DFT results

C19H16ClNO3 (space group P21) by r²SCAN+rVV10 -> ⟨q_Bader⟩(C) 0.06 e, ⟨q_Bader⟩(H) 0.06 e, ⟨q_Bader⟩(O) -0.73 e, ⟨q_Bader⟩(N) 0.34 e, ⟨q_Bader⟩(Cl) -0.26 e
hexagonal ScCr6Si6 (space group No. 191) by r2SCAN -> ⟨q_Bader⟩(Sc) 1.57 e, ⟨q_Bader⟩(Cr) 0.30 e, ⟨q_Bader⟩(Si) -0.56 e